{"compound": "ordered CuIn₀.₅Al₀.₅O₂", "space_group": "C2/m, #12", "method": "MS2", "electron effective mass [m_e]": 0.54}
{"compound": "ZrMoN₂", "space_group": "P-6m2, #187", "system": "(0001) in-plane biaxial strain of -1%", "method": "PBEsol", "strain normal to the (0001) plane [%]": 1.091}